Simulation summary

DFT (r2SCAN) gives Al on the Co site at the coincidence interface between CoAl(110) and Si-terminated 3C-SiC(111) (substituting on the most compressed Co site, one antisite atom per 0.90 nm², matched at 8:11 surface cells, rotated by 12.4°, SiC strained by 3.1% and -3.3%) (remark: not checked against measurements; an idealized interface, with no sites tried inside the SiC; the host has moments that may be an artifact; may not be fully relaxed; the interface was relaxed in a higher electronic state) an energy change on moving the solute from a substitutional site in bulk CoAl to the segregation site of -0.15 eV.